First-principles data

| Formula | Symmetry | Case | Method | Remark | Result |
|---|---|---|---|---|---|
| silver sulfide (Ag2S) | Cmcm, No. 63 | valence-band holes | r²SCAN with spin–orbit coupling | - | Seebeck coefficient at 300 K (doping 1e+18 per cm³) 622 μV/K; Seebeck coefficient at 300 K (doping 1e+19 per cm³) 424 μV/K; Seebeck coefficient at 300 K (doping 1e+20 per cm³) 231 μV/K; Seebeck coefficient at 300 K (doping 1e+21 per cm³) 83 μV/K |
| AgAuS | P21/m, No. 11 | valence-band holes | HSE06 with spin–orbit coupling | - | Seebeck coefficient at 300 K (doping 1e+18 per cm³) 442 μV/K; Seebeck coefficient at 300 K (doping 1e+19 per cm³) 252 μV/K; Seebeck coefficient at 300 K (doping 1e+20 per cm³) 99 μV/K; Seebeck coefficient at 300 K (doping 1e+21 per cm³) 28 μV/K |
| CaMgS2 | R-3m, No. 166 | valence-band holes | HSE06 with spin–orbit coupling | - | Seebeck coefficient at 300 K (doping 1e+18 per cm³) 468 μV/K; Seebeck coefficient at 300 K (doping 1e+19 per cm³) 276 μV/K; Seebeck coefficient at 300 K (doping 1e+20 per cm³) 130 μV/K; Seebeck coefficient at 300 K (doping 1e+21 per cm³) 64 μV/K |
| HgAsP | R3m, No. 160 | electrons in the conduction band | r²SCAN with spin–orbit coupling | The undoped crystal's own electrons and holes change the coefficient by 10 μV/K or more up to 10¹⁸ per cm³ at 600 K and up to 10¹⁹ at 900 K, and the second set's often at heavier doping and lower temperature too. Those values hang on the gap, and on giving electrons and holes the same relaxation time. r2SCAN usually makes a gap too narrow. HSE06 gives these bands a gap of 0.70 eV | Seebeck coefficient at 300 K (doping 1e+18 per cm³) -461 μV/K; Seebeck coefficient at 300 K (doping 1e+19 per cm³) -272 μV/K; Seebeck coefficient at 300 K (doping 1e+20 per cm³) -118 μV/K; Seebeck coefficient at 300 K (doping 1e+21 per cm³) -38 μV/K |
| calcium metatantalate (CaTa2O6) | Pm-3, No. 200 | valence-band holes | r²SCAN with spin–orbit coupling | - | Seebeck coefficient at 300 K (doping 1e+18 per cm³) 750 μV/K; Seebeck coefficient at 300 K (doping 1e+19 per cm³) 552 μV/K; Seebeck coefficient at 300 K (doping 1e+20 per cm³) 355 μV/K; Seebeck coefficient at 300 K (doping 1e+21 per cm³) 166 μV/K |
| BeO | P42/mnm | electrons | r²SCAN with spin–orbit coupling | - | Seebeck coefficient at 300 K (doping 1e+18 per cm³) -424 μV/K; Seebeck coefficient at 300 K (doping 1e+19 per cm³) -232 μV/K; Seebeck coefficient at 300 K (doping 1e+20 per cm³) -79 μV/K |
| AgCuHgSnS4 | I-4, No. 82 | electrons in the conduction band | r²SCAN with spin–orbit coupling | The undoped crystal's own electrons and holes change the coefficient by 10 μV/K or more up to 10¹⁸ per cm³ at 300 K, up to 10¹⁹ at 600 K and up to 10¹⁹ at 900 K, and the second set's often at heavier doping and lower temperature too. Those values hang on the gap, and on giving electrons and holes the same relaxation time. r2SCAN usually makes a gap too narrow. HSE06 gives these bands a gap of 0.72 eV | Seebeck coefficient at 300 K (doping 1e+18 per cm³) -85 μV/K; Seebeck coefficient at 300 K (doping 1e+19 per cm³) -59 μV/K |
| ZnAl10O16 | R3m, No. 160 | valence-band holes | r²SCAN with spin–orbit coupling | The holes are so heavy that they may hop rather than move in bands, which the calculation assumes | Seebeck coefficient at 300 K (doping 1e+18 per cm³) 766 μV/K; Seebeck coefficient at 300 K (doping 1e+19 per cm³) 567 μV/K; Seebeck coefficient at 300 K (doping 1e+20 per cm³) 369 μV/K; Seebeck coefficient at 300 K (doping 1e+21 per cm³) 168 μV/K |